Within r2SCAN, Ag2CuGeS4 (Pmn21) is found to have a NN Ge–S separation of 2.24 Å, a NN Cu–S separation of 2.27 Å and a NN Ag–S separation of 2.51 Å.